Calculated properties

Within r2SCAN, monoclinic Ga4Al2N5P (Cm) (external pressure of 6 GPa) is found to have a strong-absorption onset (α = 10 μm⁻¹) of 3.905 eV, a reflectivity at 589 nm of 19.53 %, an index of refraction at 589 nm of 2.583, an extinction coefficient at 589 nm of 0.027, an index of refraction at 193 nm of 2.883 and an extinction coefficient at 193 nm of 1.458.

monoclinic SnSi5N8 (Pm) (strained +4.5% in shear between [010] and [001]) was studied in DD-RSH-CAM (remark: doubtful: differences from other cells or methods may come from unequal k-meshes, smearings or other settings), where its strong-absorption onset (α = 10 μm⁻¹) equals 6.448 eV.

trigonal Sn3HfS3Se5 (P3m1) ((0001) plane strained biaxially by +1%) was studied in r2SCANh, where its strong-absorption onset (α = 10 μm⁻¹) equals 2.494 eV, its reflectivity at 589 nm equals 29.05 %, its index of refraction at 589 nm equals 3.338, its extinction coefficient at 589 nm equals 0.051, its index of refraction at 193 nm equals 2.495 and its extinction coefficient at 193 nm equals 2.182.

orthorhombic Sn2Cd2S3Se (Pmm2) was studied in r2SCAN, where its strong-absorption onset (α = 10 μm⁻¹) equals 1.825 eV, its reflectivity at 589 nm equals 33.67 %, its index of refraction at 589 nm equals 3.363, its extinction coefficient at 589 nm equals 1.116, its index of refraction at 193 nm equals 1.454 and its extinction coefficient at 193 nm equals 1.999.

orthorhombic Pb2SnTi3O9 (Cmmm) was studied in PBEsol, where its strong-absorption onset (α = 10 μm⁻¹) equals 2.585 eV, its reflectivity at 589 nm equals 30.91 %, its index of refraction at 589 nm equals 3.503, its extinction coefficient at 589 nm equals 0.059, its index of refraction at 193 nm equals 1.910 and its extinction coefficient at 193 nm equals 2.143.

filled beta-cristobalite-type CsTaN2 (Fd-3m) was studied in mBJ, where its strong-absorption onset (α = 10 μm⁻¹) equals 3.048 eV, its reflectivity at 589 nm equals 17.99 %, its index of refraction at 589 nm equals 2.473, its extinction coefficient at 589 nm equals 0.000, its index of refraction at 193 nm equals 1.857 and its extinction coefficient at 193 nm equals 0.614.

Within SCAN+rVV10, monoclinic InAl2GaAs2Sb2 (Cm) is found to have a strong-absorption onset (α = 10 μm⁻¹) of 2.079 eV, a reflectivity at 589 nm of 37.95 %, an index of refraction at 589 nm of 4.146, an extinction coefficient at 589 nm of 0.497, an index of refraction at 193 nm of 1.046 and an extinction coefficient at 193 nm of 2.462.

Within LDA, cadmium germanium phosphide chalcopyrite is found to have a strong-absorption onset (α = 10 μm⁻¹) of 1.708 eV, a reflectivity at 589 nm of 43.66 %, an index of refraction at 589 nm of 4.289, an extinction coefficient at 589 nm of 1.573, an index of refraction at 193 nm of 1.341 and an extinction coefficient at 193 nm of 2.483. In experiments on it, the refractive index is 3.15 (chalcopyrite, at 10600 nm).

orthorhombic Pb4SSe2Te (Cmme) was studied in r2SCAN, where its strong-absorption onset (α = 10 μm⁻¹) equals 1.651 eV, its reflectivity at 589 nm equals 53.10 %, its index of refraction at 589 nm equals 5.789, its index of refraction at 193 nm equals 0.897 and its extinction coefficient at 193 nm equals 1.316.

Within PBEsol, monoclinic InNbP2O8 (C2/m) is found to have a strong-absorption onset (α = 10 μm⁻¹) of 3.338 eV, a reflectivity at 589 nm of 15.11 %, an index of refraction at 589 nm of 2.271, an extinction coefficient at 589 nm of 0.043, an index of refraction at 193 nm of 1.212 and an extinction coefficient at 193 nm of 1.002.

Zn8SeTe7 (Pmm2) was studied in r2SCAN, where its strong-absorption onset (α = 10 μm⁻¹) equals 2.829 eV, its reflectivity at 589 nm equals 26.78 % and its index of refraction at 589 nm equals 3.139.

orthorhombic AgSbO2 (Pma2) was studied in HSE06+D3(BJ), where its strong-absorption onset (α = 10 μm⁻¹) equals 3.163 eV, its reflectivity at 589 nm equals 20.32 %, its index of refraction at 589 nm equals 2.642, its extinction coefficient at 589 nm equals 0.000, its index of refraction at 193 nm equals 1.887 and its extinction coefficient at 193 nm equals 1.272.

Within vdW-DF2, monoclinic ZnN6 (C2) (external pressure of 2 GPa) is found to have a strong-absorption onset (α = 10 μm⁻¹) of 3.772 eV, a reflectivity at 589 nm of 14.31 %, an index of refraction at 589 nm of 2.217, an extinction coefficient at 589 nm of 0.000, an index of refraction at 193 nm of 0.800 and an extinction coefficient at 193 nm of 1.806.

Within PBEsol, monoclinic Na4Y2ScInS8 (C2/m) is found to have a strong-absorption onset (α = 10 μm⁻¹) of 2.560 eV, a reflectivity at 589 nm of 24.33 %, an index of refraction at 589 nm of 2.945, an extinction coefficient at 589 nm of 0.079, an index of refraction at 193 nm of 2.008 and an extinction coefficient at 193 nm of 1.834.

LuBiC3N6 (R3) was studied in r2SCAN, where its strong-absorption onset (α = 10 μm⁻¹) equals 3.268 eV, its reflectivity at 589 nm equals 16.37 %, its index of refraction at 589 nm equals 2.359, its extinction coefficient at 589 nm equals 0.000, its index of refraction at 193 nm equals 1.580 and its extinction coefficient at 193 nm equals 1.048.

orthorhombic calcium zirconate (Pnma) ([010] axis strained uniaxially by +1.6%) was studied in MS0, where its strong-absorption onset (α = 10 μm⁻¹) equals 4.904 eV, its reflectivity at 589 nm equals 12.59 %, its index of refraction at 589 nm equals 2.100, its extinction coefficient at 589 nm equals 0.000, its index of refraction at 193 nm equals 2.487 and its extinction coefficient at 193 nm equals 1.305. When unstrained CaZrO3 (orthorhombic perovskite, Pnma) is measured, the refractive index is 2.05 (at 589 nm, least principal value).

zircon-type scandium vanadate ([001] axis strained uniaxially by -2.4%) was studied in r2SCAN, where its strong-absorption onset (α = 10 μm⁻¹) equals 3.969 eV, its reflectivity at 589 nm equals 16.74 %, its index of refraction at 589 nm equals 2.385, its extinction coefficient at 589 nm equals 0.000, its index of refraction at 193 nm equals 2.460 and its extinction coefficient at 193 nm equals 1.451.

Within r2SCAN+D3(BJ), monoclinic SrCaSb4O8 (Cm) is found to have a strong-absorption onset (α = 10 μm⁻¹) of 3.592 eV, a reflectivity at 589 nm of 13.92 %, an index of refraction at 589 nm of 2.190, an extinction coefficient at 589 nm of 0.000, an index of refraction at 193 nm of 1.902 and an extinction coefficient at 193 nm of 1.110.

Within mTASK, trigonal BaAgAlF6 (P312) is found to have a strong-absorption onset (α = 10 μm⁻¹) of 9.293 eV, a reflectivity at 589 nm of 2.297 %, an index of refraction at 589 nm of 1.357, an extinction coefficient at 589 nm of 0.000, an index of refraction at 193 nm of 1.419 and an extinction coefficient at 193 nm of 0.005.

Y6WO12 (R-3) was studied in MN15-L, where its strong-absorption onset (α = 10 μm⁻¹) equals 4.332 eV, its reflectivity at 589 nm equals 12.79 %, its index of refraction at 589 nm equals 2.114, its extinction coefficient at 589 nm equals 0.000, its index of refraction at 193 nm equals 2.290 and its extinction coefficient at 193 nm equals 0.340.

CaCrO4 (Imma) was studied in r2SCAN, where its strong-absorption onset (α = 10 μm⁻¹) equals 2.928 eV, its reflectivity at 589 nm equals 17.23 %, its index of refraction at 589 nm equals 2.419, its extinction coefficient at 589 nm equals 0.000, its index of refraction at 193 nm equals 2.395 and its extinction coefficient at 193 nm equals 1.030.

trigonal HfZrSi2C4 (P3m1) ((0001) plane strained biaxially by +4.5%) was studied in MS2, where its strong-absorption onset (α = 10 μm⁻¹) equals 1.377 eV, its reflectivity at 589 nm equals 26.68 %, its index of refraction at 589 nm equals 2.922, its extinction coefficient at 589 nm equals 0.747, its index of refraction at 193 nm equals 2.179 and its extinction coefficient at 193 nm equals 2.328.

OII-hafnium oxide ([010] axis strained uniaxially by +2%) was studied in GW (G0W0 from HSE06), where its strong-absorption onset (α = 10 μm⁻¹) equals 6.849 eV, its reflectivity at 589 nm equals 13.99 %, its index of refraction at 589 nm equals 2.195, its extinction coefficient at 589 nm equals 0.000, its index of refraction at 193 nm equals 2.753 and its extinction coefficient at 193 nm equals 0.036. Experimentally, unstrained HfO2 (phase not stated) has a refractive index of 1.95 (infrared).

Within TASK, monoclinic TiSeS4 (P2/m) ((100) plane strained biaxially by -2.4%) is found to have a strong-absorption onset (α = 10 μm⁻¹) of 1.349 eV, a reflectivity at 589 nm of 42.87 %, an index of refraction at 589 nm of 2.705, an extinction coefficient at 589 nm of 2.283, an index of refraction at 193 nm of 1.089 and an extinction coefficient at 193 nm of 2.460.